{"formula": "TiN(111), with a full layer of O in the places of the next N, and H on one O in three", "case": "surface Ti atom (bonded to 3 O, and to O and C of the adsorbate; 0.7 Å above the adsorbate-free surface's top heavy atom) beside intact adsorbed benzaldehyde, coverage 1.08 per nm²", "xc": "r2SCAN on r2SCAN+rVV10 geometries", "remark": "an idealized termination; a bond of the surface opens", "ground-state Bader charge of Ti [e]": 2.04, "Bader charge on core-ionised Ti, counting the hole's positive charge [e]": 1.72}